DFT results

Formula & Method & ΔEv (film relative to the substrate) [eV] & ΔEc (film relative to the substrate) [eV] \\
\hline
Pm-3m CsCl(110) on R3m InGaZnO4(11-20) & r2SCAN+rVV10 with HSE06 band edges & -0.804 & 2.80 \\
film of CuRhO2(10-14) (R-3m) on ZrSe3(001) (P21/m) & r2SCAN+rVV10 with HSE06 band edges & -0.682 & 0.663 \\